Simulation summary

compound; symmetry; case; functional; remark; result; expt.
Al1 As1 Se1 Zn1; R3m; -; r²SCAN; -; "density 4.49 g/cm³; energy above competing phases 0 meV/atom; cohesive energy 3.35 eV/atom"; -
Li2CdTiO4; I-42m; -; r²SCAN; no self-trapped carrier was found; "electron self-trapping energy 0.00 eV; self-trapping energy of an electron on a metal or metalloid 0.00 eV"; -
zirconium tungstate; P-3m1; -; optB86b-vdW; -; exfoliation energy 32.8 meV/Å²; -
Bi3 S6 Sb1; P-1; no spin; r2SCAN+rVV10; -; volume 26.2 Å³/atom; -
CuAu-ordered GaSb0.5As0.5; P-4m2; -; QSGW with the vertex; -; "band gap by QSGW with the vertex 0.87 eV; least direct gap by QSGW with the vertex 0.87 eV"; GaSb0.5As0.5 (alloy, F-43m): band gap = 0.81 eV
Hf5Zr20C25N; I4; no spin; r²SCAN; -; "density 7.65 g/cm³; cohesive energy 7.66 eV/atom; states at Fermi level 0.161 per eV per atom"; -
Gd3 In5 O12; Ia-3d; -; BEEF-vdW; the magnetic order is undecided; net magnetic moment 1.05 μB/atom; -
Al4 Mg8 Sr1 (310); I4/mmm; -; r²SCAN; -; surface energy 0.84 J/m2; -
SrCu2GeSe4; Ama2; -; r²SCAN; -; net magnetic moment 0.00 μB/atom; -
Hf1 P1 Zr1; Pnma; -; r²SCAN; -; "density 9.03 g/cm³; energy above competing phases 12 meV/atom; cohesive energy 6.29 eV/atom; states at Fermi level 0.59 per eV per atom"; -
Co1 In5 Y1; P4/mmm; -; r²SCAN; -; net magnetic moment 0.00 μB/atom; -
Sn1 Ta8 (01-12); R-3; -; r²SCAN; -; work function 3.94 eV; -